Computed values

Within hybrid DFT (HSE06), H interstitial in amorphous In-Ti-O (In:Ti = 5:1) (155-atom cell, configuration 1, Fermi energy at the conduction band edge, ½H$_{2}$ reference) (remark: a learned potential made the glass; not checked against measurements; includes a lasting rearrangement of the glass) is found to have a defect formation energy at the lowest-energy site (q = -1, OH beside two trapped electrons) of -0.44 eV.

The band of the antisymmetric Si-C stretch of CH3 bonded to Si (mixed with the rock of CH3 bonded to Si; 2 modes per cell) at the reacting site after the step O-H* + SiMe3(NMe2) → O-SiMe3* + HNMe2 on dehydrated a-SiO$_{2}$ with 1.4 free OH groups per nm² and strained, exposed Si atoms (supercell cross-section 1.5 nm²) was studied in rev-vdW-DF2 (remark: such values missed their lab check in r2SCAN+rVV10; one small patch, and a learned potential made the glass; the product may have lower forms), where its intensity-weighted average harmonic wavenumber equals 676 cm-1.

An O atom (neighbours Ga at 1.83 Å (which has 4 O), Zn at 1.93 Å (4 O), In at 2.14 Å (4 O); 2.96 Å from the defect) at an O vacancy holding one H (charge 0; as H on metal; the missing O was bonded to 2 In and 2 Zn; nearest metals Zn at 1.7 Å, Zn at 1.8 Å, Ga at 2.7 Å, In at 2.7 Å and Ga at 3.3 Å) in InGaZnO$_{4}$ quenched into the amorphous state at 270 K ps⁻¹ was studied in LAK on r2SCAN geometries (remark: a learned potential made the glass; it may ionize in a larger cell; this form is never the stable one in HSE06), where its atomic s spin population ρ$_{s}$ in the PAW sphere equals 0.014 electrons and its p-electron spin moment of the atom within its PAW sphere equals 0.091 electrons.

An O atom (bonded to 2 Ga and 1 Zn; 3.61 Å from the defect) at an O vacancy (charge 0; the missing O was bonded to 3 Ga; nearest metals Ga at 1.5 Å, Ga at 1.7 Å, Ga at 2.4 Å, Ga at 3.1 Å and Ga at 3.4 Å) in amorphous gallium zinc oxide with an atomic Ga:Zn ratio of 5:1 was studied in LAK on r2SCAN geometries (remark: such values missed their lab check; a learned potential made the glass), where its nuclear quadrupole coupling constant C_Q of ¹⁷O equals 5.06 MHz.

Within PBEsol on rescaled r2SCAN geometries, a freestanding (111) thin film (t = 0.71 nm) of cubic Au (Fm-3m, cubic) (3 layers of atoms, upper face decorated with ordered oxygen adatoms at an areal density of 6.8 nm⁻²) (remark: not checked against measurements; partly reconstructed from the ideal cut) is found to have an E$_{ads}$ per O atom (vs. ½ O$_{2}$, negative = exothermic, ZPE excluded) of 0.14 eV.

Rh(C$_{2}$H$_{4}$)$_{2}$(acac) on Rh(211) with 5.6 Al atoms nm⁻² preadsorbed (1.78 nm² cell, acac: acetylacetonate) was studied in rev-vdW-DF2 (remark: it may split as it lands), where its shortest Rh-Al distance (adsorbate Rh, surface Al) equals 2.70 Å, its shortest Rh(adsorbate)–Rh(surface) bond length equals 2.76 Å, its shortest O-Al distance (adsorbate O, surface Al) equals 1.81 Å, its longest rhodium-carbon bond length in the adsorbate equals 2.15 Å, its longest carbon-carbon bond length in the adsorbate equals 1.49 Å and its longest carbon-oxygen bond length in the adsorbate equals 1.33 Å.

A Zn atom (bonded to 4 O; 3.59 Å from the defect) at interstitial H (charge -1; as H on metal; nearest metals Zn at 1.6 Å, Zn at 1.7 Å, In at 2.9 Å, In at 3.3 Å and Zn at 3.6 Å) in amorphous In-Zn oxide (In:Zn = 2:1) was studied in HSE06 on r2SCAN geometries (remark: such values missed their lab check; a learned potential made the glass; usually not the lowest form at this charge; includes a lasting rearrangement of the glass), where its nuclear quadrupole coupling constant C_Q of ⁶⁷Zn equals 22.2 MHz.

Within a collision-limit estimate on CCSD(T)//PBE0-D3(BJ), the gas-phase reaction Ca(OMe)2 → Ca(OMe) + OMe (remark: not checked against measurements) is found to have a log10 of an upper bound on the high-pressure rate constant in s⁻¹ at 200 °C of -27.5, a log10 of an upper bound on the high-pressure rate constant in s⁻¹ at 300 °C of -19.7 and a log10 of an upper bound on the high-pressure rate constant in s⁻¹ at 400 °C of -14.2.

Within a mean-field microkinetic model on optB88-vdW//rev-vdW-DF2 (worse than guessing on published processes), thermal Ni ALD on Ni(111) with Ni(iPr-dad)2 as the precursor and N$_{2}$O as the co-reactant (doses: 10 Pa for 2 s then 100 Pa for 10 s, with 5 s purges, iPr-dad: 1,4-diisopropyl-1,4-diazabutadiene) (remark: this model missed its lab check; the model has no sink for the precursor's carbon, so any that stays limits growth) is found to have a lower limit of the ALD temperature window (scanned from 50 to 400 °C) of 300 °C.

Within HSE06 on r2SCAN+rVV10 geometries, the polar Pca2₁ phase of HfO$_{2}$ with 12.5 cat.% Tb and compensating vacancies on 3.12% of O sites (zero stress, one Hf$_{28}$Tb$_{4}$O$_{62}$ SQS supercell, best unconstrained minimum-energy path found for switching 32 f.u.) (remark: not checked against measurements; its saddle is one of uniform reversal) is found to have a polarisation switching barrier of 36.1 meV per formula unit.

Within optB88-vdW//rev-vdW-DF2, Cl adatom on Al-terminated RuAl(100) at an Cl precoverage of 5.6 nm⁻² (cell cross-section 1.07 nm^2) (remark: the same calculation in rev-vdW-DF2 missed its lab check on clean surfaces; the search may have missed a lower arrangement of the layer) is found to have an E$_{ads}$ (negative if bound) of -3.75 eV and a shift in adsorption energy vs. the clean surface (positive if weaker) of 0.49 eV.

Within HSE06 on r2SCAN+rVV10 geometries, polar orthorhombic (Pca21) HfO2 with Mg on 6.25% of the cation sites and Ta on 12.5% of the cation sites (stress-free, one quasi-random Hf26Ta4Mg2O64 cell, uniform polarization reversal through the tetragonal structure) (remark: not checked against measurements; the tetragonal structure is distorted) is found to have a polarisation switching barrier of 62.6 meV per formula unit.